Pd5Au2Te in I4/mmm, (1 0 0) surface, film thickness 10.2 Å / r2SCAN / ⟨dNN⟩: 2.748 angstrom / film thickness t from the outermost nuclear positions: 8.275 angstrom / shortest interatomic distance: 2.639 angstrom
InSnI3 in C2/m, (1 1 0) surface, film thickness 8.6 Å / r2SCAN+rVV10 (remark: doubtful: it includes the strain energy of another functional's geometry) / specific surface energy: 0.18 J m⁻²
Hf6InN in R-3, P on the N site, substituted fraction x = 1/4 / SOGGA11 / electronic DOS in a window of about ±0.4 eV centered on the Fermi energy: 0.857 states/eV per atom
Pd2InGa in P4/mmm / r2SCAN / average volume per atom: 16.0 A^3/atom
Ir2Al8Ge in C2/m, (0 1 0) surface, film thickness 14.2 Å / r2SCAN / work function Φ: 4.34 eV
RbScTe2 in R-3m, (11-20) surface, film thickness 10.6 Å / r2SCAN / E_vac − E_CBM: 3.04 eV
rock salt niobium monocarbide in Fm-3m, Cd on the Nb site, substituted fraction x = 1/16 / MACE-MPA-0 (machine-learned potential) / substitution energy E_sub: 4.33 eV
Ag3Al in R-3m, (11-20) surface, 7.2 Å film / r2SCAN+rVV10 (remark: doubtful: it includes the strain energy of another functional's geometry) / specific surface energy: 1.25 J m⁻²
BaRh2P2 in I4/mmm, neutral Ba vacancy, 25-atom cell, from the pure elements / HSE06 (remark: doubtful: it includes the strain energy of another functional's geometry) / defect formation energy: 2.30 eV
Si3GeS4 in Cm / LDA (remark: doubtful: it includes the strain energy of another functional's geometry) / heat of formation: -0.44 eV/atom
Nb6Mo5Mn in Immm, (001) surface, 20.2 Å film / vdW-DF3-opt1 (remark: doubtful: it includes the strain energy of another functional's geometry) / specific surface energy: 2.88 J m⁻²
Co2Pt2NiAl, (110) film, about 8 Å thick, with Cu for the outermost Al / HSE06 / calculated band gap: 0.00 eV
Ag5Bi2O6 in P-31m, Mn on the Ag site (3-fold site), substituted fraction x = 1/15 / MS1 (remark: doubtful: it includes the strain energy of another functional's geometry) / substitution energy E_sub: -3.09 eV
CdHg4Se3STe in C2221 / PBEsol / average volume per atom: 29.0 A^3/atom
Cu2CrSe4 in I-42m, neutral Cu-on-Cr antisite, 35-atom cell / HSE06 / calculated largest energy gap near the Fermi level: 0.500 eV / calculated energy of the lowest unoccupied state relative to the highest occupied state: 0.000 eV
Sr4Mg3Zn2, film with its surfaces parallel to the (110) planes, around 8 Å in thickness, indices relative to the ordered structure's axes, outermost Zn exchanged for Ga / r2SCAN / work function Φ: 2.74 eV
La2CuZn4Ga3 in P-4m2, neutral Ga vacancy (4-fold site), 30-atom cell, chemical potentials of the pure elements / r2SCAN / defect formation energy: 1.77 eV
Ba6Sr8Ca in R-3, (10-11) surface, film thickness 8.6 Å / sX-LDA / work function Φ: 2.48 eV
VCoGe in Pnma / r2SCAN+rVV10 / average volume per atom: 12.5 A^3/atom
Au3Cu13 in Amm2, neutral interstitial B atom, 32-atom host supercell, Au-rich regime / HSE06 (remark: doubtful: it includes the strain energy of another functional's geometry) / defect formation energy: 2.15 eV
AcFBrI in R3m, 2D form, 3 layers thick / HSE06+D3(BJ) / calculated band gap: 4.41 eV
NiZnAs in F-43m, Mg on the Zn site, substituted fraction x = 1/8 / r2SCAN / substitution energy E_sub: -0.57 eV
Ti3AgCu4 in Pmm2, Au on the Ag site, substituted fraction x = 1/4 / r2SCAN / electronic DOS in a window of about ±0.4 eV centered on the Fermi energy: 0.757 states/eV per atom
BaSrTe2 in R3m, (11-20) surface, film thickness 4.7 Å / r2SCAN+D4 / E_vac − E_CBM: 2.07 eV